Computed values

When Ga3Al3As5Sb (P3m1) (-1% biaxial strain in the (0001) plane) is calculated with r2SCAN meta-GGA, the cell volume per atom is 23.4 Å^3/atom.
We ran MACE-MPA-0 (machine-learned potential) on SrYCoO4 (Cmmm) (Amm2 order with 67% unlike pairs) and found that its cell volume per atom is 12.7 Å^3/atom.